Simulation summary

Within rev-vdW-DF2, subsurface hydrogen occupying an interstitial position in Al-terminated Al$_{3}$Ti(110) (H adlayer at 10.0 at./nm² (7 at./cell), most weakly held atom buried at its energetically preferred site no more than 2.15 Å down, rest of the layer still on the surface) is found to have a lowest of the three H normal-mode frequencies in a rigid host of 608 cm-1, a middle of the three vibrational frequencies of H (host atoms fixed) of 805 cm-1 and a highest of the three vibrational frequencies of H (host atoms fixed) of 1420 cm-1.
Within LAK on r2SCAN geometries, a Ga atom (bonded to 5 O; 3.70 Å from the defect) at an O vacancy (charge 0; the missing O was bonded to 3 In and 1 Zn; nearest metals In at 2.0 Å, Zn at 2.4 Å, In at 2.5 Å, In at 2.5 Å and In at 3.0 Å) in a-In–Ga–Zn–O with cation ratio In:Ga:Zn = 1:3:6 (remark: such values missed their lab check; a learned potential made the glass; it may ionize in a larger cell) is found to have a ⁷¹Ga C_Q of -25.6 MHz.
Within r2SCAN meta-GGA, an O atom (bonded to 2 In and 1 Zn; to 2 In and 2 Zn without the defect; 2.89 Å from the defect) at an O vacancy holding two H (charge 0; as two H on metals; the missing O was bonded to 2 In and 2 Zn; nearest metals In at 2.1 Å, Zn at 2.3 Å, In at 2.4 Å, Zn at 2.6 Å and Zn at 3.7 Å) in a-In–Ga–Zn–O with cation ratio In:Ga:Zn = 5:1:3 (remark: such values missed their lab check; a learned potential made the glass) is found to have a ¹⁷O QCC (C_Q) of 4.73 MHz and an EFG tensor asymmetry of 0.08.
The reaction O-AlEt2* + H2 → O-AlHEt* + C2H6 (co-reactant's ligand exchange; following O-H* + AlEt3 → O-AlEt2* + C2H6; the grafted Al is bonded to one O and one OH of the surface) on α-cristobalite SiO$_{2}$(101) with a single-silanol surface concentration of 4.9 × 10¹⁴ cm⁻² (simulation cell of area 1.63 nm²) was studied in RPBE//r2SCAN+rVV10 (remark: not checked against measurements), where its energy of adsorption of the unreacted species (exothermic taken as negative) equals 0.04 eV, its E(separated products) − E(separated reactants) equals -0.59 eV, its E(separated products) − E(separated reactants) at the best site found equals -0.74 eV and its ΔE (separated reactants → adsorbed products, before desorption) equals 0.06 eV.